Simulation summary

| compound | symmetry | theory | remark | result |
|---|---|---|---|---|
| a-PYO4/4H-SiC interface | - | r2SCAN with hybrid band edges | a learned potential made the glass; this method failed a lab check: barrier for electrons | electron barrier height 2.54 eV |
| tetragonal Pd4Se (100)/rhombohedral InF3 (01-12) junction | - | r2SCAN+rVV10 | - | shortest interatomic distance across the interface 2.20 angstrom; interface dipole potential -0.621 eV |
| Fm-3m NaCl(100) on P63/mmc CuAlO2(10-10) | - | r2SCAN+rVV10 with HSE06 band edges | - | valence band lineup (film measured from the substrate) -2.04 eV; conduction band lineup (film measured from the substrate) 1.15 eV |
| cubic ZnTe (111)B/orthorhombic Ag2BaSnSe4 (010) junction | - | r2SCAN+rVV10 | - | W_sep 0.412 J m-2; shortest interatomic distance across the interface 2.40 angstrom; interface dipole potential 0.981 eV |
| Fm-3m Co2FeAl(111) on P63/mmc BN(0001) | - | r2SCAN+rVV10 | this method failed a lab check: work of separation | W_sep 0.581 J m-2 |
| Rh(001) on AlF3(11−20) (rhombohedral trifluoride structure) | - | r2SCAN+rVV10 | this method failed a lab check: a work of adhesion's change between two substrates | W_sep 0.490 J m-2; W_ad (capped at 2γ_metal) 0.492 J m-2; Young's contact angle 147 ° |
| indium tellurate (In2TeO6) | P321, no. 150 | r2SCAN | - | density ρ 6.76 g/cm^3; energy relative to the most stable decomposition products -96 meV atom⁻¹; cohesive energy per atom 4.26 eV per atom |
| trigonal BaMg2Sb2 (10-11) on orthorhombic SrSi6N8 (100) | - | r2SCAN+rVV10 with HSE06 band edges | - | valence band lineup (film measured from the substrate) 1.88 eV; conduction band lineup (film measured from the substrate) -1.40 eV |